r2SCAN meta-GGA predicts that an In-on-As antisite defect in CuAu-type In0.5Ga0.5As (net spin 1 μB at charge +1 and 0 μB at charge 0) (remark: such energies were too low in their lab check) has a vertical emission energy if radiative (electron capture at charge +1) of 0.05 eV and a vertical photoionization energy (hole release from charge +1) of 0.25 eV.
r2SCAN + transition-state theory gives O vacancy in amorphous In–Ga–Zn–O with a cation ratio In:Ga:Zn of 10:1:1 (177-atom sample no. 5) (remark: a learned potential made the glass; not checked against measurements) an activation energy of the defect's diffusivity (charge +2, 100 to 400 °C) of 1.23 eV and a log10 of the diffusivity's Arrhenius prefactor in cm²/s (charge +2, 100 to 400 °C) of -2.9.
B2GP-PLYP-D3(BJ)//ωB97X-D3(BJ) gives the process LaCl3(AsH3)(g) + e⁻ → LaCl2(AsH3)(g) + Cl⁺(g) + 2e⁻ (remark: not checked against measurements) a thermochemical threshold energy at 0 K of 18.48 eV.
HSE06 hybrid DFT predicts that substitutional Cl on the O site in amorphous In-Ga-O (In:Ga = 1:1) (Fermi level at the conduction band minimum, against ½Cl2 and ½O2) (remark: a learned potential made the glass; not checked against measurements) has a standard deviation over sites of the formation energy (charge +1) of 0.25 eV.
PBEsol on r2SCAN geometries predicts that Pt diffusing by the vacancy mechanism in cubic RuAl (ruthenium aluminide) (space group Pm-3m) (on Al's site, paired with a vacancy of Al) (remark: the same calculation in r2SCAN missed its lab check; a lower, disordered structure isn't counted; a structure wasn't relaxed in its final electronic state; an upper bound; the vacancy wasn't relaxed in its final electronic state) has an activation energy of diffusion at a fixed vacancy concentration of 3.08 eV.
HSE06 on r2SCAN+rVV10 geometries gives planar-constrained hexagonal h-AlN with 6.25% of the cations replaced by Zn and 2.08% by W (stress-free, one quasi-random Al44Zn3WN48 cell) (remark: this method missed its lab check) a calculated band gap (counting any defect levels) of 2.08 eV.
rev-vdW-DF2//r2SCAN+rVV10 predicts that the reaction Hf(MeCp)2Me(OMe) → Hf(MeCp)2(OMe)* + Me* (Hf(MeCp)2Me(OMe) = methoxo(methyl)bis(methylcyclopentadienyl)hafnium) at a full inhibitor layer of butanethiol (bound by BuSH → C4H9S* + ½ H2; 5.7 per nm²), less one molecule per cell, on clean Ru(0001) (1.57 nm² cell) (remark: not checked against measurements; a product has no bond to the surface, and might desorb) has a reaction energy (from the separated reactants to the adsorbed products) of 0.58 eV.
HSE06 on r2SCAN geometries predicts that an O atom (bonded to 3 In and 1 Ga at 1.90 to 2.24 Å) in non-crystalline In–Ga–Zn oxide with [In]:[Ga]:[Zn] = 3:1:1 (defect-free, quenched sample 4) (remark: such values missed their lab check; a learned potential made the glass) has a quadrupole coupling C_Q of ¹⁷O of -1.90 MHz.
LAK on r2SCAN geometries gives an O atom (neighbours In at 2.07 Å (which has 4 O), In at 2.13 Å (4 O), In at 2.26 Å (5 O), In at 2.29 Å (5 O); 3.95 Å from the defect) at an O vacancy (charge +2; the missing O was bonded to 4 In; nearest metals In at 2.2 Å, In at 2.3 Å, In at 2.3 Å, In at 2.7 Å and In at 3.6 Å) in In2O3 (amorphous) (remark: such values missed their lab check; a learned potential made the glass; includes a lasting rearrangement of the glass) a quadrupole coupling C_Q of ¹⁷O of 2.17 MHz and a field-gradient asymmetry η of 0.84.
LC-ωPBE-D3(BJ)/SMD//B3LYP-D4 gives the HF + SiF2(OH)(NHSiH3) reaction yielding SiH3(NH2) + SiF3(OH) in water (undissociated molecules at 1 mol/L in pure water, no explicit solvent) (remark: checked against only a few measurements; the continuum hydrates HF too weakly) a Gibbs energy of reaction at 25 °C of -46.4 kJ/mol.
HSE06-D3(BJ)//r2SCAN+rVV10 gives the reaction Ga(PEt3)* + 3 F* → Ga vacancy + GaF3(PEt3)(g) at a top Ga atom (originally bonded to 3 F and 2 O) on fluorinated β-Ga2O3(010), with 11.6 F per nm² (1.37 nm² cell) (remark: not checked against measurements; the surface is metastable, as it has a lower form) a desorption energy of the etch product of 5.10 eV.
HSE06 hybrid DFT gives an O vacancy with 2 N in place of 2 O beside it near the interface of amorphous SiO2 on amorphous InGaZnO4 (model 2) (1.3 Å into the amorphous InGaZnO4 from interface 2) (remark: one site in one model) a net spin moment (charge state +1) of 1 μB and a largest Hirshfeld spin of one atom, on N (charge state +1) of 0.83 μB.
rev-vdW-DF2 predicts that SiHN(C(CH3)(NCH3))(CH3) adsorbed on Ru/Si-terminated CsCl-type RuSi(110) has a net Bader charge on the adsorbate of 0.03 e, a work function change on adsorption (one adsorbate per 0.97 nm²) of -1.60 eV and a highest harmonic wavenumber of the adsorbate of 3084 cm-1.
LAK on r2SCAN geometries predicts that an O atom (bonded to 2 Ga and 1 Zn; 3.25 Å from the defect) at an O vacancy holding one H (charge -1; as H on metal; the missing O was bonded to 1 In, 1 Ga and 2 Zn; nearest metals Ga at 1.2 Å, Ga at 1.7 Å, Ga at 2.8 Å, Zn at 3.0 Å and In at 3.3 Å) in a-InGaZnO4 obtained at a quenching rate of 3 K ps⁻¹ (remark: such values missed their lab check; a learned potential made the glass; it may ionize in a larger cell; metals trap two of the electrons, and in HSE06 such forms are almost never as stable as charge +1) has a quadrupole coupling C_Q of ¹⁷O of 4.75 MHz.
optB88-vdW//rev-vdW-DF2 predicts that CHC_ads → C2_ads + H_ads on silicon-terminated NiSi2(111) (remark: not checked against measurements) has a reaction energy (each species adsorbed separately) of 0.46 eV.
ωB97X-D3(BJ) predicts that gaseous WO2(NEtMe)2 (name: bis(ethylmethylamido)dioxotungsten) has a W-O distance (center to ligand) of 1.718 Å, a W-N distance (center to ligand) of 1.937 Å, a N-W-N angle of 110 degrees, a smallest N-W-O angle of 107 degrees, a largest N-W-O angle of 109 degrees and a O-W-O angle of 115 degrees.